Calculations on the removal of one surface atom as AuI(g) on bare Au(100) following iodine adsorption, 8.9 × 10¹⁴ cm⁻² I added (1.34 nm² surface cell) with rev-vdW-DF2//r2SCAN+rVV10 (remark: not checked against measurements; a rebuilt layer, which a real surface needn't reach; an upper bound) yield a ΔE_removal at the most favorable site found, with any ligands drawn from the surface of 1.89 eV.
With HSE06//r2SCAN+rVV10, we obtain for the removal of one surface atom as H2O(g) on amorphous HfO₂ with an initial OH density of 6.7 × 10¹⁴ cm⁻², after adsorbing 0.8 × 10¹⁴ HF cm⁻² (1.20 nm² surface cell) (remark: not checked against measurements; a rebuilt layer, which a real surface needn't reach; an upper bound; one patch of a glass that a learned potential made) a ΔE_removal at the most favorable site found, with any ligands drawn from the surface of 1.19 eV.
With HSE06//r2SCAN+rVV10, we obtain for the removal of one surface atom as GeCl(g) on mixed H/Cl-terminated Ge(110), made from the one-H-per-top-Ge-atom surface by replacing 2.2 H per nm² with Cl (1.36 nm² surface cell) (remark: not checked against measurements; an upper bound) a ΔE_removal at the most favorable site found, with any ligands drawn from the surface of 4.27 eV.
Calculations on the removal of one surface atom as GaCl3(g) on initially bare amorphous InGaZnO₄ surface at an adsorbed HCl coverage of 12.0 nm⁻² (1.16 nm² surface cell) with HSE06//r2SCAN+rVV10 (remark: not checked against measurements; a rebuilt layer, which a real surface needn't reach; an upper bound; one patch of a glass that a learned potential made) yield a ΔE_removal at the most favorable site found, with any ligands drawn from the surface of 2.26 eV.
With r2SCAN+rVV10, we obtain for the removal of one surface atom as MgCl2(g) on hydroxylated MgO(111) with 13.1 bridging OH/nm², plus 4.4 adsorbed HCl/nm² (0.92 nm² surface cell) (remark: not checked against measurements; a rebuilt layer, which a real surface needn't reach; an upper bound) a ΔE_removal at the most favorable site found, with any ligands drawn from the surface of 4.12 eV.
Calculations on the removal of one surface atom as Ag(g) on bare Ag(111) following sulfur adsorption, 10.4 × 10¹⁴ cm⁻² S added (0.86 nm² surface cell) with RPBE//r2SCAN+rVV10 (remark: not checked against measurements; a rebuilt layer, which a real surface needn't reach; an upper bound) yield a ΔE_removal at the most favorable site found, with any ligands drawn from the surface of 2.14 eV.
With RPBE//r2SCAN+rVV10, we obtain for the removal of one surface atom as H2O(g) on initially bare hexagonal La₂O₃(0001) after adsorption of 1.7 HBr per nm² (1.20 nm² surface cell) (remark: not checked against measurements; an upper bound) a ΔE_removal at the most favorable site found, with any ligands drawn from the surface of 0.95 eV.
With HSE06//r2SCAN+rVV10, we obtain for the removal of one surface atom as SiBr4(g) on Br-adsorbed Si(111) (θ = 15.6 Br/nm², clean starting surface: 2×2 with adatoms and rest atoms) (1.53 nm² surface cell) (remark: not checked against measurements; a rebuilt layer, which a real surface needn't reach; an upper bound) a ΔE_removal at the most favorable site found, with any ligands drawn from the surface of 0.08 eV.
Calculations on the removal of one surface atom as SrF2(g) on SrTiO₃(001) (tetragonal, SrO-terminated), starting from the bare surface, with 9.9 O per square nanometre exchanged for 2 F apiece (1.21 nm² surface cell) with HSE06//r2SCAN+rVV10 (remark: not checked against measurements; a rebuilt layer, which a real surface needn't reach; an upper bound) yield a ΔE_removal at the most favorable site found, with any ligands drawn from the surface of 5.02 eV.
Calculations on the removal of one surface atom as CH4(g) on initially bare 4H-SiC(11-20), after adsorbing 11.2 H per nm² (1.07 nm² cell) with RPBE//r2SCAN+rVV10 (remark: not checked against measurements; an upper bound) yield a ΔE_removal at the most favorable site found, with any ligands drawn from the surface of 3.36 eV.
With r2SCAN+rVV10, we obtain for the removal of one surface atom as ZrCl4(g) on hydroxylated monoclinic ZrO2(001), with 7.5 bridging OH per nm², after replacing 5.6 OH per nm² by Cl (1.07 nm² cell) (remark: not checked against measurements; an upper bound) a ΔE_removal at the most favorable site found, with any ligands drawn from the surface of 3.96 eV.
With rev-vdW-DF2//r2SCAN+rVV10, we obtain for the removal of one surface atom as SiF4(g) on reconstructed clean β-Si₃N₄(0001) surface after adsorption of 4.7 HF molecules per nm² (1.50 nm² surface cell) (remark: not checked against measurements; a rebuilt layer, which a real surface needn't reach; an upper bound) a ΔE_removal at the most favorable site found, with any ligands drawn from the surface of 8.65 eV.